{"compound": "ThHg3", "space_group": "P63/mmc", "system": "indium at the mercury position (In_{Hg}), 1 in every 18 substituted", "method": "r²SCAN", "density of states within about 0.4 eV of the Fermi level [states/eV per atom]": 0.560}
{"compound": "Y2Pd2Ga3", "space_group": "C2/m", "system": "neutral Pd-on-Y antisite, 28-atom cell", "method": "HSE", "density of states within about 0.4 eV of the Fermi level [states/eV per atom]": 0.393}
{"compound": "Pd2AuGa2", "space_group": "P4/mbm", "system": "copper at the gold position (Cu_{Au}), 1 in every 6 substituted", "method": "HSE", "density of states within about 0.4 eV of the Fermi level [states/eV per atom]": 0.231}
{"compound": "MgMoFe4", "space_group": "F-43m", "method": "GGA-PBEsol", "remark": "doubtful", "density of states within about 0.4 eV of the Fermi level [states/eV per atom]": 0.995, "spin polarisation near the Fermi level [%]": -6.92, "largest spin moment on one atom [μB]": 1.611}
{"compound": "ScZr2Fe", "space_group": "P4mm", "system": "neutral zirconium on the scandium site (Zr_{Sc}), 32-site supercell", "method": "r²SCAN", "density of states within about 0.4 eV of the Fermi level [states/eV per atom]": 0.880}
{"compound": "Zr6Sn2O", "space_group": "P4/mnc", "system": "neutral Sn-on-Zr antisite (14-fold site), 36-atom cell", "method": "GGA-PBEsol", "density of states within about 0.4 eV of the Fermi level [states/eV per atom]": 0.742}
{"compound": "Pt2S3 (platinum sesquisulfide)", "space_group": "R-3m", "system": "neutral sulfur vacancy (V_{S}) (site 2 of 3), 30-site supercell", "method": "rVV10", "density of states within about 0.4 eV of the Fermi level [states/eV per atom]": 0.362}
{"compound": "FrCrN2", "space_group": "Fd-3m", "system": "neutral chromium self-interstitial (Cr_{i}), 32-site supercell", "method": "HSE", "density of states within about 0.4 eV of the Fermi level [states/eV per atom]": 0.151, "spin polarisation near the Fermi level [%]": 99.92, "net spin moment of the cell [μB]": 12, "largest spin moment on one atom [μB]": 2.997}
{"compound": "A15 Mo3Ir", "system": "lead at the iridium position (Pb_{Ir}), x_Pb = 12.5%", "method": "GGA-PBEsol", "density of states within about 0.4 eV of the Fermi level [states/eV per atom]": 1.011}
{"compound": "K2RuF6", "space_group": "P-3m1", "system": "neutral interstitial oxygen (O_{i}), 27-site supercell", "method": "DFT-LDA", "density of states within about 0.4 eV of the Fermi level [states/eV per atom]": 0.417, "spin polarisation near the Fermi level [%]": -61.56, "net spin moment of the cell [μB]": 5.162, "largest spin moment on one atom [μB]": 1.570}
{"compound": "CoNi7", "space_group": "P-6m2", "method": "v2-sregTM", "density of states within about 0.4 eV of the Fermi level [states/eV per atom]": 1.430, "spin polarisation near the Fermi level [%]": -74.70, "largest spin moment on one atom [μB]": 1.856}
{"compound": "InNiSn", "space_group": "F-43m", "system": "copper at the nickel position (Cu_{Ni}), 1 in every 8 substituted", "method": "HSE", "density of states within about 0.4 eV of the Fermi level [states/eV per atom]": 0.294}
{"compound": "Si3C4", "space_group": "Imm2", "system": "gallium at the silicon position (Ga_{Si}) (site 6 of 6), x_Ga = 16.7%", "method": "HSE", "density of states within about 0.4 eV of the Fermi level [states/eV per atom]": 0.096}
{"compound": "LuCu2O4", "space_group": "I41/a", "method": "r2SCAN+rVV10", "density of states within about 0.4 eV of the Fermi level [states/eV per atom]": 0.242, "spin polarisation near the Fermi level [%]": 90.60, "largest spin moment on one atom [μB]": 0.343}
{"compound": "WVS3Se", "space_group": "P3m1", "system": "neutral selenium self-interstitial (Se_{i}), 36-site supercell", "method": "vdW-DF", "density of states within about 0.4 eV of the Fermi level [states/eV per atom]": 0.324, "spin polarisation near the Fermi level [%]": -18.11, "net spin moment of the cell [μB]": 4.464, "largest spin moment on one atom [μB]": 0.746}
{"compound": "Pd13Au3", "space_group": "Amm2", "system": "lithium at the palladium position (Li_{Pd}) (site 1 of 7), 1 in every 26 substituted", "method": "HISS", "density of states within about 0.4 eV of the Fermi level [states/eV per atom]": 0.868}